When a suspended (111)-oriented film, 0.73 nm in thickness, of tungsten (W) (Im3̄m) (8 atomic layers thick, [101̄] transport direction, T = 300 K) is calculated with r²SCAN (remark: not checked against measurements; magnetic here, unlike the bulk, perhaps spuriously; functionals differ widely on its moments), the conductance per unit width in the ballistic limit (Fermi energy shifted by -0.2 eV) is 5.18 G₀/nm, the conductance per unit width in the ballistic limit (Fermi energy shifted by -0.1 eV) is 5.59 G₀/nm, the conductance per unit width in the ballistic limit (Fermi energy shifted by +0.1 eV) is 5.89 G₀/nm and the conductance per unit width in the ballistic limit (Fermi energy shifted by +0.2 eV) is 6.55 G₀/nm.
We ran r²SCAN on a free-standing 0.68 nm thick (11-20) film of Ru (P63/mmc) (5 atomic layers, 300 K, current along [0001]) (remark: not checked against measurements; magnetic here, unlike the bulk, perhaps spuriously; functionals differ widely on its moments) and found that its conductance per unit width in the ballistic limit (Fermi energy shifted by -0.2 eV) is 10.5 G₀/nm, its conductance per unit width in the ballistic limit (Fermi energy shifted by -0.1 eV) is 9.98 G₀/nm, its conductance per unit width in the ballistic limit (Fermi energy shifted by +0.1 eV) is 10.4 G₀/nm and its conductance per unit width in the ballistic limit (Fermi energy shifted by +0.2 eV) is 10.8 G₀/nm.
When a suspended (0001)-oriented film, 1.11 nm in thickness, of molybdenum phosphide (MoP) (P6̄m2) (conduction along [11̄00] at 300 K, ordered array of 5.5 fluorine adatoms per nm² on the upper face of 7 atomic layers ending in molybdenum on both sides) is calculated with r²SCAN (remark: not checked against measurements; magnetic here, unlike the bulk, perhaps spuriously; functionals differ widely on its moments), the conductance per unit width in the ballistic limit (Fermi energy shifted by -0.2 eV) is 9.36 G₀/nm, the conductance per unit width in the ballistic limit (Fermi energy shifted by -0.1 eV) is 8.82 G₀/nm, the conductance per unit width in the ballistic limit (Fermi energy shifted by +0.1 eV) is 7.20 G₀/nm and the conductance per unit width in the ballistic limit (Fermi energy shifted by +0.2 eV) is 7.63 G₀/nm.
We ran r²SCAN on a suspended (110)-oriented film, 1.13 nm in thickness, of molybdenum disilicide (MoSi₂) (I4/mmm) (slab of 5 atomic layers, ordered N adlayer (5.6 atoms/nm²) on the top surface, 300 K, transport along [11̄0]) (remark: not checked against measurements) and found that its conductance per unit width in the ballistic limit (Fermi energy shifted by -0.2 eV) is 2.65 G₀/nm, its conductance per unit width in the ballistic limit (Fermi energy shifted by -0.1 eV) is 2.57 G₀/nm, its conductance per unit width in the ballistic limit (Fermi energy shifted by +0.1 eV) is 4.59 G₀/nm and its conductance per unit width in the ballistic limit (Fermi energy shifted by +0.2 eV) is 5.02 G₀/nm.
When a free-standing 0.41 nm thick (110) film of Ir (Fm-3m) (3 atomic layers, 300 K, current along [1-10]) is calculated with RPBE on rescaled r2SCAN geometries (remark: not checked against measurements), the ballistic conductance divided by width (Gb/W) is 8.72 G₀/nm, the conductance per unit cross-section in the ballistic limit is 1.64 ×10¹⁵ S/m², the ratio of ballistic conductance per cross-sectional area to that of the bulk is 0.822 and the (σ/τ)/(σ/τ)_bulk at equal constant τ is 0.645.
When a suspended (111)-oriented film, 0.78 nm in thickness, of ruthenium aluminide (RuAl) (Pm3̄m) (conduction along [12̄1] at 300 K, ordered array of 6.5 chlorine adatoms per nm² on the upper face of 9 atomic layers ending in aluminum on both sides) is calculated with r²SCAN (remark: not checked against measurements), the conductance per unit width in the ballistic limit (Fermi energy shifted by -0.2 eV) is 5.15 G₀/nm, the conductance per unit width in the ballistic limit (Fermi energy shifted by -0.1 eV) is 4.82 G₀/nm, the conductance per unit width in the ballistic limit (Fermi energy shifted by +0.1 eV) is 5.84 G₀/nm and the conductance per unit width in the ballistic limit (Fermi energy shifted by +0.2 eV) is 6.06 G₀/nm.
We ran r²SCAN on a suspended (110)-oriented film, 0.34 nm in thickness, of PtAl (P2₁3) (6 atomic layers, Al termination top and bottom, bulk-truncated d12 = 0.65 Å to the mixed Al/Pt layer, 300 K, I ∥ [001]) (remark: not checked against measurements) and found that its ballistic conductance divided by width (Gb/W) is 4.88 G₀/nm, its conductance per unit cross-section in the ballistic limit is 1.10 ×10¹⁵ S/m², its ratio of ballistic conductance per cross-sectional area to that of the bulk is 5.42 and its (σ/τ)/(σ/τ)_bulk at equal constant τ is 6.71.
When a suspended (100)-oriented film, 0.54 nm in thickness, of copper (Cu) (Fm3̄m) (3 atomic layers thick, [011] transport direction, T = 300 K) is calculated with PBEsol on rescaled r2SCAN geometries (remark: not checked against measurements), the conductance per unit width in the ballistic limit (Fermi energy shifted by -0.2 eV) is 8.87 G₀/nm, the conductance per unit width in the ballistic limit (Fermi energy shifted by -0.1 eV) is 8.96 G₀/nm, the conductance per unit width in the ballistic limit (Fermi energy shifted by +0.1 eV) is 9.06 G₀/nm and the conductance per unit width in the ballistic limit (Fermi energy shifted by +0.2 eV) is 9.11 G₀/nm.